Simulation summary

| crystal | symmetry | case | method | result |
|---|---|---|---|---|
| CdHgScNa(110) | P4mm, tetragonal | 7.4 Å slab | PBEsol | WF 3.3 eV |
| Ge2CO2 | I-4m2 | sheet, 5 layers | PBE+D3(BJ) | EA 6.0 eV |